Simulation summary

r²SCAN run on ZnRh₅Mg₄ in P4/mmm, neutral vacancy on the Mg sublattice (V_Mg) (8-fold site), 40-atom cell finished: average nearest-neighbor outward relaxation at the defect site = -0.157 Å, maximum host-atom displacement Δr_max = 0.161 Å
PET-OMat-S (machine-learned potential) run on Al₅PtCo₄ in P4/mmm finished: lowest optical phonon frequency at Γ (imaginary shown as negative) = 59.36 cm^-1